1. Mg3Co2Ga (Fd-3m): r2SCAN meta-GGA quadrupole coupling size (Co) 26.1 MHz, highest NQR line (Co) 5.60 MHz, field gradient Vzz (Ga) -7.68 ×10²¹ V/m², field gradient's asymmetry (Ga) 0.00, quadrupole coupling size (Ga) 31.7 MHz, highest NQR line (Ga) 15.9 MHz
2. Sr$_3$FeN$_3$ (Cmcm, no. 63): r2SCAN shifted to the HSE06 gap refractive index at long wavelengths 2.61, electronic permittivity 6.83, refractive index at 589 nm 2.36, birefringence at long wavelengths 0.629, birefringence at 589 nm 0.212, onset of direct absorption at 1 per μm 1.39 eV
3. C$_{10}$H$_{14}$B$_2$Cl$_4$MnN$_2$O$_4$ (P$\bar{1}$, no. 2): r2SCAN+rVV10 mean Bader basin volume (Cl) 29.7 Å³
4. Zn4MnO5 (P3m1): r2SCAN+U gap slope with pressure 1.1 meV/GPa, calculated gap slope with log volume -0.16 eV, calculated least direct gap slope with log volume -0.21 eV, log moment slope with log volume 0.13, hydrostatic bulk modulus 142 GPa
5. Sr$_3$YSn$_{12}$ (P4/mmm, no. 123), tin-119 Mössbauer spectra: r2SCAN meta-GGA mean isomer shift against CaSnO3 or SnO2 2.57 mm/s
6. Ag$_4$SiSe$_4$ (Cm, no. 8): r2SCAN with spin–orbit coupling valence spin splitting 31 meV, conduction spin splitting 0.00 meV, conduction spin splitting coefficient α 0.22 eV Å
7. Y$_3$Zn$_2$Al$_4$ (C2/m, no. 12): r2SCAN meta-GGA interband ε2 (3 eV) 15, interband ε2 (5 eV) 7.5
8. LaY$_2$Mg$_3$Rh$_2$Pt (Amm2, no. 38): r2SCAN meta-GGA unscreened plasma energy of free electrons 2.95 eV, least unscreened plasma energy over polarisations 2.52 eV, lowest plasmon 11.71 eV, plasmonic quality −ε1/ε2 at 633 nm 0.16, sunlight absorbed by an opaque piece 39 %, daylight through a 10 nm film 24 %